First-principles data

Q: What does r2SCAN + Boltzmann transport with electron-phonon scattering give for Rh2P (Fm-3m) (remark: this method missed its lab check)?
A: The electron-phonon resistivity ρ_e-ph at T = 295 K is 3.88 μΩ cm and the electron mean free path λ at 295 K, from the ρλ product and the phonon-limited resistivity is 24.8 nm.

Task: estimate the PBEsol + Boltzmann transport result for L12 ScPd3 (Pm-3m) (remark: the same calculation in r2SCAN missed its lab check).
Answer: electron-phonon resistivity ρ_e-ph at T = 295 K 11.4 μΩ cm, electron-phonon resistivity ρ_e-ph at T = 373 K 14.7 μΩ cm and electron-phonon resistivity ρ_e-ph at T = 673 K 25.9 μΩ cm

Q: What does RPBE + Boltzmann transport give for NiZnSb (F-43m) (remark: the same calculation in r2SCAN missed its lab check)?
A: The electron-phonon resistivity ρ_e-ph at T = 295 K is 10.2 μΩ cm, the electron-phonon resistivity ρ_e-ph at T = 373 K is 13.1 μΩ cm and the electron-phonon resistivity ρ_e-ph at T = 673 K is 23.8 μΩ cm.

Q: What does r2SCAN + Boltzmann transport give for Ni2ScAl (Fm-3m) (remark: this method missed its lab check)?
A: The electron-phonon resistivity ρ_e-ph at T = 295 K is 13.6 μΩ cm, the electron-phonon resistivity ρ_e-ph at T = 373 K is 17.4 μΩ cm and the electron-phonon resistivity ρ_e-ph at T = 673 K is 31.6 μΩ cm.

Task: estimate the r2SCAN+SOC + Boltzmann transport result for β-PdCu (remark: the same calculation in r2SCAN missed its lab check).
Answer: electron-phonon resistivity ρ_e-ph at T = 295 K 3.91 μΩ cm, electron-phonon resistivity ρ_e-ph at T = 373 K 4.75 μΩ cm and electron-phonon resistivity ρ_e-ph at T = 673 K 7.49 μΩ cm

Q: What does PBEsol + Boltzmann transport give for D022 TaPd3 (remark: the same calculation in r2SCAN missed its lab check)?
A: The ρ_ph along the a axis at 295 K is 8.70 μΩ cm, the c-axis phonon-limited resistivity at 295 K is 11.7 μΩ cm and the average electrical resistivity over crystal directions at 295 K, phonon scattering only is 9.50 μΩ cm.

Task: estimate the PBEsol + Boltzmann transport result for alpha-MoSi2 (I4/mmm) (remark: the same calculation in r2SCAN missed its lab check).
Answer: ρ_ph along the a axis at 295 K 17.6 μΩ cm, c-axis phonon-limited resistivity at 295 K 12.1 μΩ cm and average electrical resistivity over crystal directions at 295 K, phonon scattering only 15.3 μΩ cm

Q: What does RPBE + Boltzmann transport give for δ′-Al3Li (Pm-3m) (remark: the same calculation in r2SCAN missed its lab check)?
A: The electron-phonon resistivity ρ_e-ph at T = 295 K is 5.04 μΩ cm, the electron-phonon resistivity ρ_e-ph at T = 373 K is 6.64 μΩ cm and the electron-phonon resistivity ρ_e-ph at T = 673 K is 12.6 μΩ cm.